Computed values

With MACE-MPA-0 (machine-learned potential), we obtain for In₃WTi₄ (space group P4/mmm, No. 123) a bulk modulus B of 114 GPa.
With PET-OMAD-S (machine-learned potential), we obtain for Al₄GaInSb₄P₂ (space group Cm, No. 8) a bulk modulus B of 56 GPa.
Calculations on Ni₃Pt₂Ge₄ (space group P3m1, No. 156) with MACE-MPA-0 (machine-learned potential) yield a bulk modulus B of 141 GPa.
With r²SCAN, we obtain for Cr₃HfN₂ (space group P4mm, No. 99) (remark: doubtful) a bulk modulus B of 137 GPa.